Task: estimate the r²SCAN+rVV10 result for Al2BiSb (I-42d).
Answer: theoretical least direct gap with spin-orbit coupling 0.71 eV